a-InGaZnO4 (low density, 5.53 g/cc), Zn atom (bonded to 4 O at 1.92 to 2.02 Å), defect-free, quenched sample 6
functional: HSE06 on r²SCAN geometries
remark: such values missed their lab check; a learned potential made the glass
⁶⁷Zn C_Q: 21.3 MHz

NaCl-type Al0.67Sc0.33N with Y substituting 4.17% of the cations, stress-free, one quasi-random Al30Sc16Y2N48 cell
functional: DFT (r2SCAN)
remark: the same calculation in r2SCAN+rVV10 missed its lab check
energy above the wurtzite phase: 177.3 meV per formula unit

amorphous HfO2 with 6.7 OH per nm², reaction MoO2Cl2 → MoO2Cl* + Cl* at a full inhibitor layer of acetylacetone (enol) (bound by Hacac + OH* → C5H7O2* + H2O; 3.3 per nm²), less one molecule per cell,, 1.19 nm² cell
functional: r²SCAN+rVV10
remark: not checked against measurements; one patch of a glass that a learned potential made
adsorbed-product state energy with respect to the isolated reactants: -1.34 eV

single Li atom on freestanding pristine monolayer 1T-HfS2
functional: r²SCAN+rVV10
remark: this method missed its lab check
maximum binding energy over all sites, relative to the free atom (positive = bound): 2.83 eV
E_f at the lowest-energy site (μ_Li = bulk Li): -1.21 eV

monoclinic ZrO2, complex formed by a Cl dopant on an O site and a C dopant on an O site, charge +3, at a 3-fold site of O, C1 symmetry
functional: DFT (r2SCAN)
minimum C-O bond distance at the defect site: 1.443 angstrom
net integrated spin magnetization: 0 μB

orthorhombic Ni5Al3 in No. 65, exchange of a host Ni atom with a neighboring Ni vacancy, 2.64 Å jump with fractional vector 0.03, -0.25, 0.5, from the 4e Ni site to the 4h Ni site, with the a axis shorter than b
functional: RPBE + a wind-force scattering model
remark: the same calculation in r2SCAN missed its lab check; its sign is often wrong in transition metals
electron-wind parameter K = ρZ_wind for I ∥ jump vector, counted negative when the wind drives the atom along the electron flow: -57 μΩ·cm

gaseous TiF2Cl⁻, triplet, anion of: chlorodifluorotitanium
functional: ωB97X-D3(BJ)
remark: a ground state's spin is unsure
Hirshfeld atomic charge of Ti: 0.19 e
net charge on each F atom from Hirshfeld population analysis: -0.37 e
Hirshfeld atomic charge of Cl: -0.44 e
Hirshfeld Nα − Nβ for the Ti atom: 1.90
unpaired spin population on each fluorine from Hirshfeld analysis: 0.02
Hirshfeld Nα − Nβ for the Cl atom: 0.07

amorphous Ga-Zn-O with Ga:Zn = 1:1, O atom (neighbours Ga at 1.90 Å (which has 4 O), Ga at 1.96 Å (4 O), Zn at 1.99 Å (3 O), Zn at 2.19 Å (4 O); 2.9 Å from the defect) at an O vacancy holding one H (charge 0; as H on metal; the missing O was bonded to 1 Ga and 2 Zn; nearest metals Ga at 1.6 Å, Zn at 1.7 Å, Zn at 2.3 Å, Ga at 3.2 Å and Ga at 3.4 Å)
functional: HSE06 on r²SCAN geometries
remark: a learned potential made the glass; this form is never the stable one in HSE06
s-orbital spin population in the atom's PAW sphere: 0.004 electrons
p-projected spin density integrated over the atomic PAW sphere: 0.040 electrons